First-principles data

formula; space group; case; functional; ionization potential [eV]; lab value
(100)-oriented ordered ZnSe₀.₅Te₀.₂₅S₀.₂₅ surface; I4̄2m; 11.4 Å film; DFT (r2SCAN); 4.8; -
greenockite (CdS); -; (112̄0) surface, 8.3 Å film; revPBE+D3; 6.0; CdS (P63mc): ionisation energy = 7.21 eV